solid Rh2(C8H10F3N2)4 (C8H10F3N2 has SMILES CC(C)(C)c1cc(C(F)(F)F)[n-]n1), molecular crystal, space group I41/a, 2 formula units per primitive cell, an ordered model of a disordered crystal
functional: rev-vdW-DF2
mean Rh–N bond distance: 2.048 Å
mean bridged Rh-Rh distance: 2.319 Å
min. intermol. F-H dist.: 2.39 Å
min. intermol. F-C dist.: 3.14 Å
min. intermol. C-H dist.: 2.98 Å